Calculated properties

Formula	Space group	Functional	Result
Ba3ScBi3	P21/c	r²SCAN+rVV10 shifted to the HSE06 gap	refractive index nb at 589 nm 3.52; n(589 nm) at 48° from the a axis 3.63; refractive index at 39° from [001] at a wavelength of 589 nm 4.00
V2Mn4Al3	P-3m1	r²SCAN	largest sphere-integrated spin magnetic moment 3.28 Bohr magnetons
AuS3O9F3	P2_1/c	r²SCAN+rVV10	E_hull 0.0 meV atom⁻¹; cohesive energy per atom 3.88 eV per atom; crystallographic density Dx 3.61 g/cm^3; ΔHf (incl. SOC) -1.300 eV per atom
RbWBr6	C2/c	r²SCAN+U+rVV10	electric field gradient (EFG) Vzz at rubidium nuclei 1.15 ×10²¹ V/m²; EFG asymmetry parameter η at the Rb site 0.76; unsigned quadrupole coupling constant (QCC) of Rb 3.70 MHz; highest pure quadrupole resonance frequency of rubidium 2.02 MHz; electric field gradient (EFG) Vzz at tungsten nuclei 25.2 ×10²¹ V/m²; EFG asymmetry parameter η at the W site 0.68
CsNiInCl6	P312	r²SCAN+U+rVV10	Ni local moment 1.69 Bohr magnetons; Cl local moment 0.04 Bohr magnetons
RbC2N2I3	Pmmn	r²SCAN+rVV10	shortest C–N distance 1.16 Å; shortest C–I distance 2.05 Å; shortest Rb–N distance 2.96 Å; I–I nearest-neighbor distance 3.24 Å
HfTiNi4Al2	P-6m2	r²SCAN	average Bader volume of Hf 13.5 Å^3; average Bader volume of Ti 10.0 Å^3; average Bader volume of Ni 17.8 Å^3; average Bader volume of Al 7.2 Å^3
V2CrGe	P42/mmc	r²SCAN	plasma energy 2.13 eV; root-mean-square Fermi velocity 2.06 ×10⁵ m/s; ρ0λ product 24.1 ×10⁻¹⁶ Ω m²; minimum plasma frequency 2.12 eV; maximum Drude plasma frequency 2.16 eV; resistivity–mean free path product along the best axis 23.0 ×10⁻¹⁶ Ω m²
Ba2La4CuPtO10	Cmmm	r²SCAN+U	formation energy -3.0 eV per atom
Sc5Se4S	Immm	r²SCAN	average net Bader charge per Sc atom 1.58 e; average net Bader charge per Se atom -1.55 e; average net Bader charge per S atom -1.70 e
C17H19ClN2S	Pc	r²SCAN+rVV10 shifted to the HSE06 gap	threshold energy for direct absorption of 1 per micrometer 5.15 eV; theoretical energy difference ΔE (absorption onset minus band gap) 0.06 eV; threshold energy for direct absorption of 10 per micrometer 5.35 eV; linear absorption coefficient (direct transitions, 589 nm) 0.00 per μm; ideal solar conversion efficiency of a 0.5 micron thick PV cell without phonon-assisted absorption 0.0 %
Cs2RbGaF6	Fm-3m	r²SCAN	conduction-band effective mass 0.46 m0
Cd2I3Br	Pmm2	r²SCAN+rVV10	m*h,a 0.51 m0; c-axis hole effective mass 5.5 m0; hole effective mass along b 11 m0
Ba2Pt3AgIn4	P-4m2	r²SCAN	formation energy -0.7 eV per atom
La5InSi2	I4/mcm	r²SCAN	Si–Si nearest-neighbor distance 2.59 Å; shortest La–Si distance 3.18 Å; shortest La–In distance 3.41 Å
La6Bi3Sb2Se	C2/m	r²SCAN+rVV10	stiffness matrix element C44 60.3 GPa; stiffness matrix element C55 27.0 GPa; stiffness matrix element C66 23.3 GPa; stiffness matrix element C15 17.2 GPa; stiffness matrix element C25 -9.1 GPa; stiffness matrix element C35 -7.7 GPa
Pd4Pt3Zn2	C2/m	r²SCAN	rigidity modulus 56.9 GPa; E 156 GPa; Poisson ratio 0.37; crystallographic density Dx 14.4 g/cm^3; inverse volume compressibility 198 GPa; universal elastic anisotropy (AU) 1.0
C7H11CuI2N2	C2/m	r²SCAN+rVV10	crystallographic density Dx 2.73 g/cm^3
MnNi6Zn2	Fmmm	r²SCAN	average volume per atom 11 Å^3/atom
Ba3Mn2NbO9	C2/m	r²SCAN+U	electric field gradient (EFG) Vzz at manganese nuclei -1.83 ×10²¹ V/m²; EFG asymmetry parameter η at the Mn site 0.03; unsigned quadrupole coupling constant (QCC) of Mn 14.6 MHz; highest pure quadrupole resonance frequency of manganese 4.37 MHz; electric field gradient (EFG) Vzz at niobium nuclei -8.27 ×10²¹ V/m²; EFG asymmetry parameter η at the Nb site 0.05
PdGaCrO6	P4_2nm	r²SCAN	unsigned quadrupole coupling constant (QCC) of Cr 29.3 MHz; highest pure quadrupole resonance frequency of chromium 15.2 MHz
Ca3Ga3NbSi2O14	P321	GW (G0W0 from r²SCAN)	theoretical band gap 6.2 eV
ScNbMn4	R3m	r²SCAN	reflectance at a wavelength of 450 nm 51 %; reflectance at a wavelength of 550 nm 55 %; reflectance at a wavelength of 633 nm 55 %; reflectance at a wavelength of 650 nm 55 %
CeCuAl	P-62m	r²SCAN	orbital-resolved DOS at EF for Ce 5d (eV⁻¹ per Ce atom) 0.75; orbital-resolved DOS at EF for Ce 4f (eV⁻¹ per Ce atom) 1.55; orbital-resolved DOS at EF for Cu 3d (eV⁻¹ per Cu atom) 0.083; orbital-resolved DOS at EF for Al 3p (eV⁻¹ per Al atom) 0.30
CeTe2 (cerium ditelluride)	Immm	r²SCAN+rVV10	formation energy -1.5 eV per atom
ScMg2Pt9	P4/mmm	r²SCAN	Sc 3d orbital occupancy per atom 1.9; DOS-weighted average of E − EF over occupied Sc 3d states -3.10 eV; Pt 5d orbital occupancy per atom 9.0; DOS-weighted average of E − EF over occupied Pt 5d states -3.33 eV
CeYBiO2	I4mm	r²SCAN	Bi 6s orbital occupancy per atom 1.7; DOS-weighted average of E − EF over occupied Bi 6s states -10.62 eV; Bi 6p orbital occupancy per atom 3.7; DOS-weighted average of E − EF over occupied Bi 6p states -1.98 eV; O 2p orbital occupancy per atom 4.8; DOS-weighted average of E − EF over occupied O 2p states -5.02 eV
Y3Mn2Sn7	Cmmm	r²SCAN	electric field gradient (EFG) Vzz at manganese nuclei 1.71 ×10²¹ V/m²; EFG asymmetry parameter η at the Mn site 0.39; unsigned quadrupole coupling constant (QCC) of Mn 13.6 MHz; highest pure quadrupole resonance frequency of manganese 3.98 MHz
Ti5GaAl2	I4/mmm	r²SCAN	reflectance dip wavelength 560 nm; dip reflectivity R_dip 50 %
Ag2CuF4	Cmmm	r²SCAN shifted to the HSE06 gap	refractive index at 589 nm for light polarized along a 1.63; refractive index nb at 589 nm 1.65; refractive index for 589 nm light polarised parallel to the c-axis 1.67
Cs2TlCrF6	Fm-3m	HSE	magnitude of the largest Cr magnetic moment within atomic spheres 2.44 Bohr magnetons
V6Ga2P	P-62m	r²SCAN	formation energy -0.5 eV per atom